Computed values

hexagonal lanthana (P-3m1, #164), oxygen vacancy defect complexed with germanium replacing lanthanum (Vac(O)–Ge(La)), defect charge -1, O site with CN = 4, host d(O–La) = 2.37–2.45 Å; r2SCAN meta-GGA (remark: such values missed their lab check, which had only other elements); initial-state ΔBE(La 3d) vs. defect-free crystal (single atom at r = 5.2 Å from defect center) -0.24 eV; initial-state ΔBE(La 3d) vs. defect-free crystal (single atom at r = 5.4 Å from defect center) -0.40 eV